DFT results

[transition-state theory with Eckart tunneling on PW6B95-D3(BJ)//ωB97X-D3(BJ)] gas-phase reaction TiCl4 + H2O2 → Ti(OOH)Cl3 + HCl (remark: the same calculation in ωB97M-V missed its lab check on rates): common logarithm of the high-pressure limiting rate coefficient in cm³ molecule⁻¹ s⁻¹ at 100 °C = -18.3, common logarithm of the high-pressure limiting rate coefficient in cm³ molecule⁻¹ s⁻¹ at 200 °C = -17.4, common logarithm of the high-pressure limiting rate coefficient in cm³ molecule⁻¹ s⁻¹ at 300 °C = -16.8, common logarithm of the high-pressure limiting rate coefficient in cm³ molecule⁻¹ s⁻¹ at 400 °C = -16.3